NbNiPt₂ (I4/mmm) / GAM / bulk modulus 214 GPa
ZnCN2 (P63/mmc) / PET-OMat-S (machine-learned potential) / bulk modulus 100 GPa
As₇BiO₁₂ (P1) / SevenNet-l3i5+D3(BJ) (machine-learned potential) / bulk modulus 16 GPa
AsLi₂O₄Y (P2/m) / MACE-MPA-0 (machine-learned potential) / bulk modulus 83 GPa
Ga₂Ir₂La (I4/mmm) / SevenNet-l3i5 (machine-learned potential) / bulk modulus 124 GPa
Al₃MoRu₂ (P4/mmm) / PBEsol / bulk modulus 204 GPa
AgBa₆Mg (I4/mmm) / r2SCAN / bulk modulus 11 GPa
FeHfInRh (F4̄3m) / PBEsol / bulk modulus 191 GPa
CoO₄PdZn (Imma) / PET-OMat-S (machine-learned potential) / bulk modulus 159 GPa
MgMo5S8 (F-43m), on the lattice of MgMo5Se8 / MACE-MPA-0 (machine-learned potential) / bulk modulus 32 GPa
As₂S₂Sb₄Se (P1), ordered, space group P1 / PET-OMAD-S (machine-learned potential) / bulk modulus 17 GPa
GeH₆Mg (R3̄) / SevenNet-l3i5 (machine-learned potential) / bulk modulus 20 GPa